First-principles data

[DFT (r2SCAN)] TiC [Fm-3m], B trapped at a vacancy of C, B next to 6 Ti: B vibrational energy ħω (lowest of three modes, frozen host lattice) = 76 meV, B vibrational energy ħω (middle of three modes, frozen host lattice) = 76 meV, energy of the highest of the three local vibrational modes of B in a frozen host lattice = 76 meV